La6SbBi3As2 [C2]; DFT-PBEsol; calculated density: 7.349 g/cm^3; mean nearest-neighbour distance: 3.140 angstrom; lattice parameter along the a axis: 7.825 angstrom; unit cell dimension b: 13.60 angstrom; unit cell dimension c: 7.824 angstrom; lattice parameter β (conventional cell): 110.0 °
Ca4Fe4P4C3N [I4mm]; DFT (r2SCAN); calculated density: 4.048 g/cm^3; mean nearest-neighbour distance: 2.029 angstrom; lattice parameter along the a axis: 5.132 angstrom; unit cell dimension c: 17.37 angstrom; mean shortest distance from N to any other atom: 1.625 angstrom; mean shortest distance from C to any other atom: 1.675 angstrom
YBiSb₄O₈BrCl [I4mm, #107]; DFT (r2SCAN); calculated density: 6.543 g/cm^3; mean nearest-neighbour distance: 2.342 angstrom; lattice parameter along the a axis: 5.390 angstrom; unit cell dimension c: 17.96 angstrom; Bi–neighbour distance averaged over the 8 closest atoms: 2.428 angstrom; Y–neighbour distance averaged over the 8 closest atoms: 2.369 angstrom
ordered Si₀.₁₂₅Ge₀.₈₇₅ [Cm, #8]; DFT (r2SCAN); calculated density: 4.969 g/cm^3; mean nearest-neighbour distance: 2.427 angstrom; lattice parameter along the a axis: 14.82 angstrom; unit cell dimension b: 3.971 angstrom; unit cell dimension c: 6.878 angstrom; lattice parameter β (conventional cell): 117.6 °
Sc₂CrReCSi₂ [P1, #1]; DFT-PBEsol; calculated density: 6.459 g/cm^3; mean nearest-neighbour distance: 2.164 angstrom; mean shortest distance from Re to any other atom: 1.946 angstrom
Ta₂V₃Re₆Si [Amm2, #38]; DFT (r2SCAN); calculated density: 15.77 g/cm^3; mean nearest-neighbour distance: 2.639 angstrom; lattice parameter along the a axis: 6.162 angstrom; unit cell dimension b: 4.343 angstrom; unit cell dimension c: 13.07 angstrom; V–neighbour distance averaged over the 8 closest atoms: 2.661 angstrom
Fe3CuSb4Te4 [Pm]; DFT-PBEsol (remark: not the ground state); calculated density: 6.213 g/cm^3; mean nearest-neighbour distance: 2.468 angstrom; lattice parameter along the a axis: 5.956 angstrom; unit cell dimension b: 4.251 angstrom; unit cell dimension c: 12.97 angstrom; lattice parameter β (conventional cell): 91.30 °
Zr₃Hf₂TiPd₆ [Cmmm, #65]; DFT (r2SCAN); calculated density: 10.13 g/cm^3; mean nearest-neighbour distance: 2.765 angstrom; lattice parameter along the a axis: 4.500 angstrom; unit cell dimension b: 13.52 angstrom; unit cell dimension c: 7.094 angstrom; Ti–neighbour distance averaged over the 8 closest atoms: 2.698 angstrom
Cs2Rb2Na4Se3S [I4mm]; hybrid DFT (HSE06); calculated density: 3.466 g/cm^3; mean nearest-neighbour distance: 3.124 angstrom; lattice parameter along the a axis: 6.935 angstrom; unit cell dimension c: 15.89 angstrom; S–neighbour distance averaged over the 4 closest atoms: 2.854 angstrom; Se–neighbour distance averaged over the 4 closest atoms: 2.946 angstrom
Sr₂Ni₂SnGe₃ [Cm, #8]; DFT (r2SCAN); calculated density: 6.254 g/cm^3; mean nearest-neighbour distance: 2.619 angstrom; lattice parameter along the a axis: 8.951 angstrom; unit cell dimension b: 8.543 angstrom; unit cell dimension c: 9.023 angstrom; lattice parameter β (conventional cell): 104.4 °
CoNi₄Al₃ [Cmmm, #65]; DFT-PBEsol; calculated density: 6.902 g/cm^3; mean nearest-neighbour distance: 2.421 angstrom; lattice parameter along the a axis: 6.630 angstrom; unit cell dimension b: 7.348 angstrom; unit cell dimension c: 3.700 angstrom; Co–neighbour distance averaged over the 8 closest atoms: 2.460 angstrom
SrCaSiGeN₂ [Pm, #6]; DFT-PBEsol; calculated density: 4.363 g/cm^3; mean nearest-neighbour distance: 2.012 angstrom; lattice parameter along the a axis: 7.213 angstrom; unit cell dimension b: 3.666 angstrom; unit cell dimension c: 7.382 angstrom; lattice parameter β (conventional cell): 90.42 °
Cu₂AlGaTe₄ [C2, #5]; DFT (r2SCAN); calculated density: 5.567 g/cm^3; mean nearest-neighbour distance: 2.593 angstrom; Ga–neighbour distance averaged over the 4 closest atoms: 2.649 angstrom; Al–neighbour distance averaged over the 4 closest atoms: 2.639 angstrom
Cu₄ZnCdSi₂S₄Se₄ [P1, #1]; DFT (r2SCAN); calculated density: 4.823 g/cm^3; mean nearest-neighbour distance: 2.259 angstrom; lattice parameter along the a axis: 6.574 angstrom; unit cell dimension b: 6.631 angstrom; unit cell dimension c: 7.752 angstrom; Zn–neighbour distance averaged over the 4 closest atoms: 2.449 angstrom
Hf3GaO [Cmcm]; DFT (r2SCAN); calculated density: 12.71 g/cm^3; mean nearest-neighbour distance: 2.362 angstrom; lattice parameter along the a axis: 3.379 angstrom; unit cell dimension c: 8.603 angstrom; Hf–neighbour distance averaged over the 2 closest atoms: 2.285 angstrom
RbAgS₃ [C2/c, #15]; hybrid DFT (HSE06); calculated density: 3.250 g/cm^3; mean nearest-neighbour distance: 2.392 angstrom; lattice parameter along the a axis: 6.320 angstrom; unit cell dimension b: 12.83 angstrom; unit cell dimension c: 7.601 angstrom; lattice parameter β (conventional cell): 106.3 °
Cu₆AlGe [P4/mmm, #123]; DFT (r2SCAN); calculated density: 8.169 g/cm^3; mean nearest-neighbour distance: 2.578 angstrom; Ge–neighbour distance averaged over the 12 closest atoms: 2.591 angstrom; Al–neighbour distance averaged over the 12 closest atoms: 2.580 angstrom
Hg₂SnGeP₄ [I4̄, #82]; DFT (r2SCAN); calculated density: 6.223 g/cm^3; mean nearest-neighbour distance: 2.421 angstrom; lattice parameter along the a axis: 5.819 angstrom; unit cell dimension c: 11.29 angstrom; P–neighbour distance averaged over the 4 closest atoms: 2.498 angstrom
Co₄Ni₃Pd [P6̄m2, #187]; DFT-PBEsol; calculated density: 9.806 g/cm^3; mean nearest-neighbour distance: 2.452 angstrom; lattice parameter along the a axis: 4.997 angstrom; unit cell dimension c: 4.058 angstrom; Ni–neighbour distance averaged over the 12 closest atoms: 2.489 angstrom; Pd–neighbour distance averaged over the 12 closest atoms: 2.511 angstrom
HfZr₃Nb₂V₂N₈ [P1, #1]; DFT (r2SCAN); calculated density: 8.002 g/cm^3; mean nearest-neighbour distance: 2.125 angstrom; lattice parameter along the a axis: 5.402 angstrom; unit cell dimension b: 6.278 angstrom; unit cell dimension c: 6.372 angstrom; Hf–neighbour distance averaged over the 6 closest atoms: 2.209 angstrom
Y₂Sc₂Cu₄O₄Te₃Se [I4mm, #107]; DFT (r2SCAN); calculated density: 6.284 g/cm^3; mean nearest-neighbour distance: 2.356 angstrom; lattice parameter along the a axis: 5.473 angstrom; unit cell dimension c: 18.49 angstrom; Se–neighbour distance averaged over the 4 closest atoms: 2.488 angstrom; Te–neighbour distance averaged over the 4 closest atoms: 2.653 angstrom
BaSrZr2O6 [Imm2]; DFT-PBEsol; calculated density: 5.896 g/cm^3; mean nearest-neighbour distance: 2.190 angstrom; lattice parameter along the a axis: 5.858 angstrom; unit cell dimension b: 8.238 angstrom; unit cell dimension c: 5.875 angstrom; Sr–neighbour distance averaged over the 5 closest atoms: 2.623 angstrom
Al2InGaTe2Se2 [Pm]; HSE06+D3; calculated density: 4.619 g/cm^3; mean nearest-neighbour distance: 2.555 angstrom; lattice parameter along the a axis: 6.857 angstrom; unit cell dimension b: 3.963 angstrom; unit cell dimension c: 17.39 angstrom; lattice parameter β (conventional cell): 97.49 °
Sc₄HfZr₃Ir₄Co₄ [P4̄3m, #215]; DFT-PBEsol; calculated density: 10.57 g/cm^3; mean nearest-neighbour distance: 2.747 angstrom; lattice parameter along the a axis: 6.358 angstrom; Hf–neighbour distance averaged over the 8 closest atoms: 2.741 angstrom; Zr–neighbour distance averaged over the 8 closest atoms: 2.757 angstrom
MgZnGeO4 [Imma]; DFT-PBEsol; calculated density: 5.250 g/cm^3; mean nearest-neighbour distance: 1.872 angstrom; lattice parameter along the a axis: 5.843 angstrom; unit cell dimension b: 5.905 angstrom; unit cell dimension c: 8.299 angstrom; Mg–neighbour distance averaged over the 6 closest atoms: 2.070 angstrom
Mg₄Hf₃ZrNi₈ [I4/mmm, #139]; DFT (r2SCAN); calculated density: 8.377 g/cm^3; mean nearest-neighbour distance: 2.667 angstrom; lattice parameter along the a axis: 8.817 angstrom; unit cell dimension c: 6.087 angstrom; Zr–neighbour distance averaged over the 14 closest atoms: 2.866 angstrom; Hf–neighbour distance averaged over the 14 closest atoms: 2.852 angstrom
MgAs₂ [Pna2₁, #33]; DFT (r2SCAN); calculated density: 3.591 g/cm^3; mean nearest-neighbour distance: 2.472 angstrom; lattice parameter along the a axis: 10.24 angstrom; unit cell dimension b: 5.613 angstrom; unit cell dimension c: 5.602 angstrom; As–neighbour distance averaged over the 2 closest atoms: 2.427 angstrom
PtInGa [F4̄3m, #216]; DFT (r2SCAN); calculated density: 10.60 g/cm^3; mean nearest-neighbour distance: 2.683 angstrom; In–neighbour distance averaged over the 4 closest atoms: 2.683 angstrom; Ga–neighbour distance averaged over the 4 closest atoms: 2.683 angstrom
Ag₁₂InSn₂ [I4/m, #87]; DFT (r2SCAN); calculated density: 9.911 g/cm^3; mean nearest-neighbour distance: 2.928 angstrom; lattice parameter along the a axis: 6.630 angstrom; unit cell dimension c: 12.55 angstrom; In–neighbour distance averaged over the 12 closest atoms: 2.962 angstrom; Sn–neighbour distance averaged over the 12 closest atoms: 2.973 angstrom
Ga2Al3Sb4P [Cm]; hybrid DFT (HSE06); calculated density: 4.506 g/cm^3; mean nearest-neighbour distance: 2.548 angstrom; lattice parameter along the a axis: 14.09 angstrom; unit cell dimension b: 4.262 angstrom; unit cell dimension c: 10.42 angstrom; lattice parameter β (conventional cell): 119.6 °
Zr3Fe2CoGa3 [P-6]; DFT-PBEsol; calculated density: 7.988 g/cm^3; mean nearest-neighbour distance: 2.558 angstrom; lattice parameter along the a axis: 6.966 angstrom; unit cell dimension c: 3.232 angstrom; Co–neighbour distance averaged over the 6 closest atoms: 2.633 angstrom; Fe–neighbour distance averaged over the 6 closest atoms: 2.545 angstrom
La₂YLuO₄Te₂ [Amm2, #38]; hybrid DFT (HSE06); calculated density: 6.992 g/cm^3; mean nearest-neighbour distance: 2.502 angstrom; lattice parameter along the a axis: 5.652 angstrom; unit cell dimension b: 5.652 angstrom; unit cell dimension c: 12.80 angstrom; Y–neighbour distance averaged over the 4 closest atoms: 2.255 angstrom